[OFR2] AgGa5S4Se4 (space group P-42m): calculated band gap E_g = 0.70 eV
[r2SCAN] NaGaSnS4 (space group I-4): calculated band gap E_g = 2.89 eV